bixbyite In2O3 (#206), V_In-Ti_In pair, global-minimum configuration found for each charge state | DFT-r2SCAN (remark: not checked against measurements) | min eig(P_ij), elastic dipole tensor, q = -2, E_F − E_VBM = 0 (positive for expansion) -6.2 eV | second-largest principal value of the elastic dipole tensor P_ij at q = -2 with the Fermi level at the valence band edge (positive sign for expansion) -2.4 eV | maximum principal elastic dipole, charge -2, E_F − E_VBM = 0 (positive for expansion) 1.4 eV